When the etch step Cl2(g) → Cl (on a further Si) + Cl (on a further Si), with the surface's Si-Si parted (the first reaction of Cl2 near the Si-Si back bond of (*Si)SiF3; once the site has reacted with 2 F2) on (2×1)-reconstructed Si(100) surface with each dimer atom capped by a single F (1.18 nm² surface cell) is calculated with transition-state theory on HSE06-D3(BJ)//r²SCAN+rVV10 with a ωB97M-V cluster correction (remark: r2SCAN+rVV10 missed its lab check on barriers; a lower path may exist; another bond may react more easily), the log₁₀[r(1 Torr, 25 °C)/s⁻¹] for reaction from the gas phase (r per free site) is -8.4, the log₁₀[r(1 Torr, 250 °C)/s⁻¹] for reaction from the gas phase (r per free site) is -3.8, the log₁₀[r(1 Torr, 600 °C)/s⁻¹] for reaction from the gas phase (r per free site) is -1.2, the log10 k (k in s⁻¹, reaction from the adsorbed state, 25 °C) is -2.0 and the log10 k (k in s⁻¹, reaction from the adsorbed state, 250 °C) is 3.9.
We ran transition-state theory on rev-vdW-DF2//r²SCAN+rVV10 on the reaction SiHCl3(g) → SiCl3* + H* (dissociative adsorption; SiCl3 goes to the Ge atom and H to the Si atom) at neighbouring atoms of two dimers in one row (bare Si and bare Ge) on 2×1 reconstruction of the clean Si(001) surface (2.36 nm² surface cell) (remark: r2SCAN+rVV10 missed its lab check on barriers; the path was followed in a higher electronic state) and found that its log10 of the gas-surface reaction rate in s⁻¹ per free site at a reactant gas pressure of 1 Torr and 400 °C is 1.0, its log10 of the gas-surface reaction rate in s⁻¹ per free site at a reactant gas pressure of 1 Torr and 600 °C is 1.1, its log10 of the gas-surface reaction rate in s⁻¹ per free site at a reactant gas pressure of 1 Torr and 800 °C is 1.2, its log10 of the gas-surface reaction rate in s⁻¹ per free site at a reactant gas pressure of 1 Torr and 1000 °C is 1.3, its log10 of the surface reaction rate constant in s⁻¹, starting from the adsorbed state, at 400 °C is 9.2 and its log10 of the surface reaction rate constant in s⁻¹, starting from the adsorbed state, at 600 °C is 9.8.
When the reaction O-SiH3* + H2O → O-SiH2(OH)* + H2 (co-reactant's ligand exchange; following O-H* + SiH3(NiPr2) → O-SiH3* + HNiPr2; the grafted Si is bonded to one O of the surface) on a-SiO2 surface, OH coverage 4.1 nm⁻² (1.45 nm² surface cell) is calculated with transition-state theory on ωB97M-V//r²SCAN+rVV10 (remark: r2SCAN+rVV10 missed its lab check on barriers; one patch of a glass that a learned potential made), the log10 of the gas-surface reaction rate in s⁻¹ per free site at a reactant gas pressure of 1 Torr and 100 °C is -10.0, the log10 of the gas-surface reaction rate in s⁻¹ per free site at a reactant gas pressure of 1 Torr and 200 °C is -7.9, the log10 of the gas-surface reaction rate in s⁻¹ per free site at a reactant gas pressure of 1 Torr and 300 °C is -6.7, the log10 of the gas-surface reaction rate in s⁻¹ per free site at a reactant gas pressure of 1 Torr and 400 °C is -5.7, the log10 of the surface reaction rate constant in s⁻¹, starting from the adsorbed state, at 100 °C is -7.0 and the log10 of the surface reaction rate constant in s⁻¹, starting from the adsorbed state, at 200 °C is -3.5.
When the reaction H2(g) + Cl* → H* + HCl(g) (exchange with a surface group; the two bonds swap partners) at a surface Ge atom on Cl-covered Ge(001)-2×1 (2.56 nm² cell) is calculated with transition-state theory on RPBE//r²SCAN+rVV10 (remark: not checked against measurements), the log10 of the gas-surface reaction rate in s⁻¹ per free site at a reactant gas pressure of 1 Torr and 300 °C is -14.2, the log10 of the gas-surface reaction rate in s⁻¹ per free site at a reactant gas pressure of 1 Torr and 400 °C is -11.5 and the log10 of the gas-surface reaction rate in s⁻¹ per free site at a reactant gas pressure of 1 Torr and 500 °C is -9.4.